{"compound": "MgCu4Sn", "space_group": "F-43m", "system": "Li substituting for Mg, 1 in 4", "method": "MACE-MPA-0 (machine-learned potential)", "substitution energy [eV]": -0.1}
{"compound": "Si3C", "space_group": "P-4m2", "system": "P substituting for Si (next to 4 Si), under +1.2% of biaxial strain in the (001) plane, 1 in 24", "method": "PBEsol", "substitution energy [eV]": -0.9}
{"compound": "triclinic WMo3S3Te5", "space_group": "P1", "system": "P on the S site (P_S) (site 3 of 3), on 1 of 6 sublattice sites", "method": "PBE", "remark": "doubtful: it includes the strain energy of another functional's geometry", "substitution energy [eV]": 1.4}
{"compound": "Sc2InGaO6", "space_group": "R3", "system": "Sn substituting for Ga, 1 in 4", "method": "PET-MAD-S 1.6 (machine-learned potential)", "substitution energy [eV]": 1.2}
{"compound": "monoclinic Ga3Al2P3As2", "space_group": "Cm", "system": "Si on the As site (Si_As) (next to 3 Al and 1 Ga), on 1 of 6 sublattice sites", "method": "PET-MAD-S 1.6 (machine-learned potential)", "substitution energy [eV]": 2.0}
{"compound": "zinc-blende SiGe", "space_group": "F-43m", "system": "Ga on the Si site (Ga_Si), on 1 of 16 sublattice sites", "method": "LDA", "remark": "doubtful: it includes the strain energy of another functional's geometry", "substitution energy [eV]": 0.1}
{"compound": "HfZrWMo3", "space_group": "R3m", "system": "Ta substituting for Mo, 1 in 12", "method": "PET-OMat-S (machine-learned potential)", "substitution energy [eV]": 0.1}
{"compound": "rhombohedral Cd3ZnSeTe3", "space_group": "R3m", "system": "Ga on the Cd site (Ga_Cd) (site 3 of 3), on 1 of 12 sublattice sites", "method": "PBEsol", "remark": "doubtful: it includes the strain energy of another functional's geometry", "substitution energy [eV]": 0.6}
{"compound": "monoclinic W3MoS6Se2", "space_group": "Pm", "system": "Br on the S site (Br_S) (site 5 of 6), on 1 of 12 sublattice sites", "method": "PBE+D3(BJ)", "substitution energy [eV]": 1.6}
{"compound": "trigonal NbW2C2N", "space_group": "P3m1", "system": "P on the N site (P_N), on 1 of 4 sublattice sites", "method": "BLYP", "remark": "doubtful: it includes the strain energy of another functional's geometry", "substitution energy [eV]": 2.7}
{"compound": "tetragonal Mg2SnSiN4", "space_group": "I-4", "system": "Al on the Sn site (Al_Sn), on 1 of 4 sublattice sites", "method": "PBEsol+D3", "remark": "doubtful: it includes the strain energy of another functional's geometry", "substitution energy [eV]": -1.2}
{"compound": "orthorhombic TaNbW2S8", "space_group": "Pmm2", "system": "Bi on the W site (Bi_W) (site 2 of 2), on 1 of 4 sublattice sites", "method": "PBE+D3(BJ)", "substitution energy [eV]": 4.6}
{"compound": "tetragonal Ag2InGaTe4", "space_group": "I-4", "system": "Ge on the Ga site (Ge_Ga), on 1 of 4 sublattice sites", "method": "PET-OMat-S (machine-learned potential)", "substitution energy [eV]": 1.1}
{"compound": "trigonal Ga5AlAs6", "space_group": "P3m1", "system": "In on the Ga site (In_Ga) (site 3 of 5), on 1 of 15 sublattice sites", "method": "PBE+D4", "remark": "doubtful: it includes the strain energy of another functional's geometry", "substitution energy [eV]": 0.4}
{"compound": "cubic InN", "space_group": "F-43m", "system": "Sn on the In site (Sn_In), on 1 of 16 sublattice sites", "method": "PBEsol", "remark": "doubtful", "substitution energy [eV]": -0.1}
{"compound": "TaWS4", "system": "vanadium on the Ta site in a sheet, on 1 of 6 sublattice sites", "method": "r2SCAN", "substitution energy [eV]": 0.7}